Simulation summary

* WMo6 in Fmmm, +1.5% biaxial strain in the (001) plane: PET-OMat-S (machine-learned potential) E_strain 9.010 meV/atom, mean in-plane stress (negative in compression) 5.886 GPa
* Mo₆Mn₆C in Fd-3m: DFT-PBE net magnetic moment μ 0.2 Bohr magnetons per atom
* TiNbAlC in P-6m2, +0.8% biaxial strain in the (0001) plane: DFT-r2SCAN atomic volume 14 Å³/atom
* Rb₂CaMnF₆ in P4/mmm: DFT-r2SCAN calculated E_CBM − E_VBM over the mesh k-points only (may exceed the true Eg, taken as 0 if below 0.1 eV) 3.78 eV
* Ba2ZrTiO6 in Pmm2, -0.75% uniaxial strain along [001]: rigid-ion Morse (force field) (remark: doubtful) atomic volume 14 Å³/atom
* CaSrHfZrO₆ in F-43m: DFT-PBEsol atomic volume 14 Å³/atom
* Tl2Ba2CuO6 in I4/mmm, +2.25% biaxial strain in the (100) plane, other dimensions held: MACE-MPA-0 (machine-learned potential) E_strain 8.277 meV/atom, mean in-plane stress (negative in compression) 3.361 GPa
* TiMo in Pm-3m: DFT-PBE bulk modulus K 173 GPa